DFT results

Compound; Symmetry; Case; Theory; Remark; Result
AgIn0.1Al0.9O2; R-3m; random solid solution; hybrid DFT (HSE06); -; "calculated band gap with SOC 2.66 eV; calculated minimum direct band gap over the sampled k-points 4.18 eV; calculated band-gap bowing 0.23 eV"
trigonal Ni3P2S8; P-3m1; -; r²SCAN+rVV10; -; formation enthalpy -0.4 eV atom⁻¹
scheelite LuNbO4; I4_1/a; lutetium-site zirconium (Zr_Lu), growth conditions most conducive to defect formation; r²SCAN with HSE06 band edges; further charges may be stable; defect formation energy E^f for a mid-gap Fermi level -1.17 eV
orthorhombic Sm3Os (001); Pnma; 2 Sm termination above Sm; DFT (r2SCAN); -; E_vac − E_F 2.7 eV